{"formula": "Ge7Si3", "sg": "Imm2, no. 44", "xc": "PET-MAD-S 1.6 (machine-learned potential)", "G_VRH [GPa]": 43.15, "modulus of elasticity (Hill average) [GPa]": 107.9, "polycrystalline Poisson's ratio ν (Hill average)": 0.251, "empirically predicted hardness HV [GPa]": 6.516, "longitudinal wave speed cL in a polycrystal [km/s]": 5.380, "vt (polycrystal) [km/s]": 3.104}
{"formula": "Ag2CdGeSe3Te", "sg": "Cm, no. 8", "case": "(010) biaxial strain, ε = -0.8%", "xc": "PBEsol", "remark": "without LO-TO splitting", "highest Γ-point phonon frequency [1/cm]": 257}